Simulation summary

With PBEsol on HSE06 geometries, we obtain for C replacing Si (CSi) in β-trisilicon tetranitride in P6₃/m, no. 176 (charge -3, spin 1/2, about C1 symmetry) (remark: this charge is never the stable one) a total net spin on carbon atoms of 0.61 electrons, a total net spin on nitrogen atoms of 0.26 electrons and a total net spin on silicon atoms of 0.12 electrons.
With r2SCAN on r2SCAN+rVV10 geometries, we obtain for one Ne atom in amorphous TiO₂ network (at one cell's lowest site, centred 2.43 Å from the nearest atom of the undisturbed glass, closest contact Ne to O 2.56 Å) (remark: not checked against measurements; a learned potential made the glass) an E(host + dissolved gas) − E(host) − E(free gas) of 0.27 eV.
With DD-r2SCAN, we obtain for Pb on Hf's site in monoclinic HfO2 in P21/c (in its lowest form at each charge) (remark: not checked against measurements) a relaxation volume at charge -2, Fermi level at the top of the valence band of 17.6 Å³, a relaxation volume in charge state -2 with the Fermi level at the conduction band minimum of 15.1 Å³, a dE_f/dε_∥ ((001) biaxial strain, tension positive, charge state -2, EF = E_VBM) of -350 meV/% and a linear coefficient of E_f(ε) for uniaxial stress in the [100] direction, ε > 0 in tension, charge state -2, εF at the VBM of -182 meV/%.
Calculations on a C atom (in C8H27MoN4; bonded to 3 H and N; one of 8 alike) of reacted Mo(NMe2)4 (turned into C8H27MoN4 (with H3 from the slab, on O)) on O-terminated TiN(111) (1 ML of O on the sites of the next N layer, with H on one third of the O atoms) (coverage 1.08 per nm²) with r2SCAN ΔSCF on r2SCAN+rVV10 geometries (remark: not checked against measurements; an idealized termination; other products may be lower) yield an initial-state part of the C 1s shift (relative to C bonded to 3 H and N in gaseous Mo(NMe2)4, after adding the adsorbate-free surface's work function) of 0.80 eV.
With a mean-field microkinetic model on r2SCAN+rVV10//rev-vdW-DF2 (worse than guessing on published processes), we obtain for thermal ALD of CuAl2 on Al-terminated θ-CuAl2(001) from [Cu(iPr-amd)]2, then AlH(CH3)2 (doses: 10 Pa for 2 s then 100 Pa for 10 s, with 5 s purges, iPr-amd: N,N'-diisopropylacetamidinate) (remark: this model missed its lab check; the precursor already loosens a ligand as it lands; the model has no sink for the precursor's carbon, so any that stays limits growth; saturation is unsure, as dense layers rebuild the surface; the cycles deposit an excess of the co-reactant's metal, off the film's composition, with solid AlN favoured; the co-reactant alone keeps depositing its own metal; may be a numerical spike) a net Al growth per cycle at 200 °C of 120000 atoms/nm² and a net Cu growth per cycle at 200 °C of 1.6 atoms/nm².
Calculations on the reaction GeCl4 → GeCl3* + Cl* (opening one of the surface's Si-Si bonds) on Cl-passivated Si(100)-2×1 with each dimer atom bonded to one Cl (1.18 nm² cell) with HSE06-D3(BJ)//r2SCAN+rVV10 (remark: not checked against measurements) yield a reaction energy to the adsorbed products, relative to the separated reactants of 1.11 eV.
With RPBE//rev-vdW-DF2, we obtain for CH₃O* → HCHO* + H* on the Mo/Si-terminated (110) surface of tetragonal MoSi₂ an activation energy from the adsorbed reactant of 1.18 eV.
Calculations on the band of the wag of CH2 bonded to C and N (mixed with the umbrella of CH3 bonded to C; 2 modes per cell) at the reacting site before the step O-H* + O-Hf(NEtMe)3* → (O)2Hf(NEtMe)2* + HNEtMe (earlier: Hf(NEtMe)4 binds at O-H and loses NEtMe as HNEtMe) on a-SiO₂ terminated by OH at an areal density of 4.1 nm⁻² (1.5 nm² cell) with DFT-PBEsol (remark: not checked against measurements; one small patch, and a learned potential made the glass; rough, from few k-points) yield an infrared band strength per cell, summed over the two in-plane axes of 6.8 km/mol.
Calculations on the reaction Pt(MeCp)Me3 → Pt(MeCp)Me2* + Me* (dissociative adsorption) on 0.25 ML O(hcp)/Ru(0001) in the (2×2) phase (1.01 nm² cell) with r2SCAN+rVV10 yield a TS bond length of the Pt–C bond that is cleaved of 2.38 angstrom and a lower bound on the imaginary frequency of the transition state of 322 cm⁻¹.
With RPBE//r2SCAN+rVV10, we obtain for a neutral In atom on Si's site in adsorbate-free Sb-terminated Si(001) surface with 2×1 periodicity (2.36 nm² cell) (remark: r2SCAN+rVV10 missed its lab check) a segregation energy from the ninth to the second atomic layer, negative if favourable of -0.84 eV, a segregation energy from the ninth to the third atomic layer (between the dimer rows), negative if favourable of -0.55 eV, a segregation energy from the ninth to the fourth atomic layer (between the dimer rows), negative if favourable of -0.37 eV, a ΔE_seg (L9 → L4, sub-dimer-row site), <0 favourable of 0.15 eV and an E(layer 6) − E(layer 9) of -0.04 eV.
Calculations on the reaction MoCp(CO)(NO)* → MoCp(CO)* + NO* on Mo(111) with r2SCAN+rVV10//rev-vdW-DF2 (remark: the same calculation in rev-vdW-DF2 missed its lab check; the saddle has no imaginary mode on a rigid slab) yield an activation energy from the adsorbed reactant of 0.25 eV.
Calculations on the gas-phase dissociation SiH(CF3) → Si(CF3) + H with PBE0-D3(BJ)//ωB97X-D3(BJ) (remark: not checked against measurements) yield a bond cleavage energy at 0 K of 3.10 eV.